First-principles data

PBEsol gives Cu3Pt4Cr [I4/mmm] a lattice parameter along the a axis of 3.851 Å, a unit-cell parameter c of 14.43 Å, a ρ_calc of 15.87 g cm⁻³ and an average nearest-neighbor distance of 2.631 Å. PBEsol gives MnFe2Ni2Ir7 [Cmm2] a calculated Eg of 0.00 eV. PBEsol gives chalcopyrite zinc tin arsenide [I-42d] (+0.75% equibiaxial strain in (001)) a total energy per atom referenced to zero strain of 0.646 meV atom⁻¹ and an average in-plane stress (tensile positive) of 0.626 GPa. PBEsol gives LaRhZn [P-62m] a ΔHf of -0.61 eV/atom. MS0 gives Rh6CrLa [P4/mmm] a ΔHf of -0.13 eV/atom. vdW-DF3-opt2 gives In2Au3PdCa2 [P3m1] a DOS within ~0.2 eV of EF of 0.477 states/eV per atom. PBEsol+DMFT gives VPtSe2Te2 [P-3m1] a maximum dynamically screened moment of a d shell in the paramagnetic state of 1.270 Bohr magnetons, a maximum equal-time d-shell moment of 2.218 Bohr magnetons and a quasiparticle mass enhancement 1/Z of 2.077. GW (G0W0 from r2SCAN) predicts that ordered Pb2CdTe0.5S0.5Se2 [C2] (+0.8% equibiaxial strain in (100)) has a calculated Eg of 0.85 eV.